Calculated properties

DFT (r2SCAN) gives Mg2PtCu in I-4m2 a Pt 5d electron count per atom (filled states) of 9.4, an E_F-referenced center of mass of the occupied Pt 5d partial DOS of -3.29 eV, a Cu 3d electron count per atom (filled states) of 9.8 and an E_F-referenced center of mass of the occupied Cu 3d partial DOS of -2.86 eV. DFT (r2SCAN) predicts that monoclinic K₄Cu₃(HAsO₄)₂(AsO₄)₂ in #14 has an energy above hull (E_hull) of 0.0 meV/atom, an atomization energy per atom of 4.09 eV atom⁻¹ and a ρ of 3.73 g/cc. DFT (r2SCAN) gives tetragonal Sr₂MgPt₃Ga₄ in #115 an interband ε_2 at 0.5 eV of 74, an interband ε_2 at 0.75 eV of 44, an interband ε_2 at 1 eV of 36, an interband ε_2 at 1.25 eV of 23, an interband ε_2 at 1.5 eV of 18 and an interband ε_2 at 2 eV of 13. r²SCAN+rVV10 predicts that monoclinic Pu₂Br₅ in #11 has a shortest Pu–Br distance of 2.93 Å.